Formula & Symmetry & System & Method & Remark & Initial-state La 3d binding-energy shift from the perfect crystal (one atom 3.0 Å from the defect's centre) [eV] & Initial-state La 3d binding-energy shift from the perfect crystal (one atom 3.1 Å from the defect's centre, the lower in value of 2 sorts there) [eV] & Initial-state La 3d binding-energy shift from the perfect crystal (one atom 3.1 Å from the defect's centre, the higher in value of 2 sorts there) [eV] & Initial-state La 3d binding-energy shift from the perfect crystal (one atom 3.3 Å from the defect's centre) [eV] & Initial-state La 3d binding-energy shift from the perfect crystal (one atom 4.3 Å from the defect's centre, the lower in value of 2 sorts there) [eV] & Initial-state La 3d binding-energy shift from the perfect crystal (one atom 4.3 Å from the defect's centre, the higher in value of 2 sorts there) [eV] \\
\hline
hexagonal La₂O₃ & No. 164 & Zr–F complex (ZrLa–FO), defect charge 0, at the O position coordinated by 6 lanthanum atoms at 2.73 Å & r²SCAN & such values missed their lab check, which had only other elements & 0.14 & -0.07 & 0.19 & 0.05 & -0.16 & -0.03 \\